First-principles data

We ran transition-state theory on r2SCAN+rVV10 on the reaction Hf(NMe2)4 → Hf(NMe2)3* + NMe2* (Hf(NMe2)4 = tetrakis(dimethylamido)hafnium) at a full inhibitor layer of butylamine (bound by BuNH2 → C4H10N* + ½ H2; 6.1 per nm²), less one molecule per cell, on bare tungsten(110) (1.48 nm² supercell, gas pressure 10 Pa) (remark: not checked against measurements; from a constrained structure, not a true saddle; with estimated vibrations) and found that its log10 A (s⁻¹), reaction from the adsorbed state, 250 °C is 8.2 and its log10 of the rate constant from the adsorbed state in s⁻¹ at 250 °C is -52.2.
When one Mg interstitial in hydrogenated amorphous silicon carbide, a-SiC:H, at 42% H (q = 0, average of the lowest-energy sites of the cells) is calculated with r²SCAN (remark: not checked against measurements; the glass is a bond-switching model), the solution energy relative to bulk Mg is 0.91 eV and the dissolution energy with respect to a free Mg atom is -0.80 eV.
When an In atom (neighbours O at 2.03, 2.11, 2.15, 2.20 and 2.31 Å; H at 2.35 Å; nearest metal Zn at 2.85 Å; 2.35 Å from the defect) at interstitial H (charge 0; as H on metal; nearest metals Zn at 1.8 Å, Zn at 2.0 Å, In at 2.3 Å, In at 3.0 Å and Zn at 3.1 Å) in amorphous In-Zn oxide (In:Zn = 1:3) is calculated with LAK on r2SCAN geometries (remark: a learned potential made the glass; the structure isn't a minimum in HSE06; the isotropic part lacks core polarization; this form is never the stable one in HSE06), the isotropic hyperfine interaction with the indium-115 nucleus is -84.0 MHz, the smallest-magnitude principal value of the ¹¹⁵In hyperfine tensor is -77.0 MHz, the principal value of A(¹¹⁵In) with the second-largest magnitude is -85.0 MHz and the ¹¹⁵In hyperfine interaction along the principal axis of strongest coupling is -89.0 MHz.
We ran HSE on an N vacancy near the interface of pseudomorphic Al0.25Ga0.75N on GaN(0001) (3.6 Å into the GaN from interface 2, the N face, (000-1), of GaN against Al0.25Ga0.75N, at a site bonded to 4 Ga) (remark: one site in one model; a metastable level; this method missed its lab check) and found that its Franck–Condon (vertical) charge transition level, +2 → +1, above the GaN valence band edge is 1.36 eV, its energy gained by relaxing the defect in charge state +1 from the geometry of charge state +2 is 0.95 eV, its Franck–Condon (vertical) charge transition level, +1 → +2, above the GaN valence band edge is -0.38 eV, its energy gained by relaxing the defect in charge state +2 from the geometry of charge state +1 is 0.79 eV and its configuration coordinate displacement ΔQ for the +2/+1 transition is 3.7 amu^½ Å.